First-principles data

Q: What does r²SCAN+rVV10 give for a shorted capacitor of wurtzite Al0.67Sc0.33N (0001) between Ti-ended TiN(111) electrodes (8 cation planes thick, ordered alloy with zigzag chains of the rarer cation, rock-salt TiN strained to fit the film, abrupt single-domain model, polarized from bottom to top, with one added H atom in the layer of cation plane 5 from the bottom, one per 55 Å², neutral cell) (remark: not checked against measurements; the electrode is strained by up to 5.6%)?
A: The formation energy of the added H (relative to H2 at 0 K, uncorrected) is 1.37 eV, the number of electrons that the defect gives the bottom electrode's own atoms (Bader) is 0.19, the number of electrons that the defect gives the top electrode's own atoms (Bader) is -0.04 and the Bader charge of the added H is 0.34 e.